Simulation summary

Calculations on Ti on Al's site next to Zr on Al's site in alpha-Al2O3 (R-3c) with HSE06 hybrid DFT (remark: another spin is within 0.1 eV) yield a net magnetic moment of the defect with charge -2 of 0 μB.